Calculated properties

tantalum dihydride(111) surface (space group Fm3̄m, No. 225), t_film = 20.8 Å; r2SCAN meta-GGA; near-Fermi-level density of states (DOS, window half-width ≈ 0.2 eV): 0.315 states/eV per atom
MoCoGe₄(010) surface (space group Pmc2₁, No. 26), t_film = 16.1 Å; r2SCAN meta-GGA; average nearest-neighbor distance: 2.451 Å; geometric slab thickness excluding atomic radii: 14.32 Å; shortest interatomic distance d_min: 2.295 Å
LaTi2Ga4 (space group I4/mmm), (100) surface, 3.4 Å film; HISS; work function: 4.54 eV
Ba₄Sr₃Ca₂(110) surface (space group C2/m, No. 12), t_film = 12.5 Å; HISS+SOC; work function: 2.47 eV
Ni2GeO4 (space group Fd-3m), In substituting for Ni, 1 in 8; r2SCAN meta-GGA; cell length a: 8.325 Å; average distance from the impurity site to the 6 nearest atoms: 2.147 Å; relative change in volume per atom: 3.792 %
Ti₅VSn₂O₂ (space group Amm2, No. 38); optPBE-vdW (remark: doubtful: it includes the strain energy of another functional's geometry); heat of formation: -1.20 eV atom⁻¹
MgYAu2 (space group P4/mmm); r2SCAN meta-GGA (remark: doubtful); near-Fermi-level density of states (DOS, window half-width ≈ 0.2 eV): 0.477 states/eV per atom; mean magnitude of the group velocity on the Fermi surface: 6.961 10⁵ m/s
beta′-molybdic anhydride (space group P2₁/c, No. 14), Na_Mo center (6-fold site), 1 out of 8; TASK; theoretical widest band gap in the vicinity of the Fermi level: 1.297 eV; theoretical E_gap (HOMO-LUMO): 1.297 eV [lab value: undoped MoO3 (α): band gap 3.0 eV (approximate, reported values vary from 2.7 to 3.2 eV)]
zinc-blende ZnTe; GW (G0W0 from r2SCAN); theoretical widest band gap in the vicinity of the Fermi level: 2.370 eV; theoretical E_gap (HOMO-LUMO): 2.370 eV [lab value: band gap 2.28 eV (298 K)]
Li₃CuCl₄(112̄0) surface (space group R3m, No. 160), t_film = 9.5 Å; DFT (PBEsol); ionization potential (IP): 5.10 eV
AgCuZnGeTe₄ (space group I4̄, No. 82), Cd_Zn center, 1 out of 5; HSE06 hybrid DFT (remark: doubtful: it includes the strain energy of another functional's geometry); energy of substitution: -0.04 eV
InAlSb₂(100) surface (space group P4̄m2, No. 115), t_film = 11.2 Å; HSE06 hybrid DFT; electron affinity (EA): 3.94 eV